Calculated properties

Fe₅AgSe₂ (space group P4/mmm, tetragonal)
functional: r²SCAN+rVV10
remark: the magnetic order is undecided
largest site-resolved magnetic moment: 3.09 μB
saturation magnetization: 1.23 T
abs(P(EF)): 51 %
energy of the lowest non-ferromagnetic order relative to the ferromagnetic state: 0.0 meV per magnetic atom

NaPmO₂ (space group R-3m, rhombohedral)
functional: DFT (r2SCAN)
cell volume per atom: 15.0 A^3/atom

cubic NiP₂ (space group Pa-3, cubic)
functional: DFT (r2SCAN)
E_f: -0.43 eV/atom
lab value: NiP2 (C2/c): formation enthalpy = -40 kcal/mol (298 K)

CuHgF₇ (space group C2/c, monoclinic)
functional: DFT (r2SCAN)
theoretical density: 4.68 g/cm3
signed distance to the hull of all other phases (positive above): 92 meV atom⁻¹
cohesion energy: 2.41 eV/atom

Zr₂Mn₃Au (space group P6₃/mmc, hexagonal)
functional: DFT (r2SCAN)
bulk modulus B: 109 GPa

TiReO₄ (space group C2/m, monoclinic)
functional: DFT (r2SCAN)
E_f: -2.44 eV/atom

CoSi₂Bi (space group P-1, triclinic)
functional: r²SCAN+rVV10
cell volume per atom: 18.6 A^3/atom

Ca₄AuSb₃ (space group C2/m, monoclinic)
functional: DFT (r2SCAN)
theoretical density: 4.62 g/cm3
signed distance to the hull of all other phases (positive above): 57 meV atom⁻¹
cohesion energy: 3.48 eV/atom

MgOs₂O₆ (space group P321, trigonal)
functional: hybrid DFT (HSE06)
largest site-resolved magnetic moment: 1.22 μB
saturation magnetization: 0.00 T
energy of the lowest non-ferromagnetic order relative to the ferromagnetic state: -383 meV per magnetic atom

IrSi₂ (space group Fm-3m, cubic)
functional: the RPA on a second structure type (on r²SCAN's orbitals)
ΔE_RPA (rutile − this phase): 251 meV atom⁻¹
magnitude of the RPA total-energy difference relative to the rutile phase: 251 meV atom⁻¹

Sr₂ErRuO₆ double perovskite(001) slab
functional: DFT (r2SCAN)
remark: may be polar
surface formation energy: 1.23 J m⁻²

YInN₂ (space group P3m1, trigonal)
functional: DFT (r2SCAN)
theoretical density: 6.35 g/cm3
signed distance to the hull of all other phases (positive above): 28 meV atom⁻¹
cohesion energy: 5.03 eV/atom
D(EF): 0.09 per eV per atom

MoCu3 (space group P-1)
functional: DFT (r2SCAN)
theoretical density: 9.44 g/cm3
signed distance to the hull of all other phases (positive above): 49 meV atom⁻¹
cohesion energy: 4.28 eV/atom
D(EF): 0.39 per eV per atom

KV₄S₈ (space group P-6m2, hexagonal)
functional: DFT (r2SCAN)
E_f: -1.18 eV/atom

AgInSe₂ (space group P3m1, trigonal)
functional: r²SCAN+rVV10
modulus of rigidity (G): 10 GPa
Young's modulus: 28 GPa

Sc₃Co₃Ge₂As (space group P-62m, hexagonal), double counting: fixed, kelvin: 600
functional: PBEsol+DMFT at 600 K with a fixed double counting, paramagnetic
gap in the paramagnetic DMFT spectral function: 0.0 eV
mass renormalisation factor within DMFT: 1.40
linear specific-heat coefficient γ (DMFT, per f.u.): 19.0 mJ/(mol K²)
max. long-lived local moment mz (DMFT, PM phase): 0.30 μB
largest unscreened (instantaneous) local moment along one axis within DMFT: 1.45 μB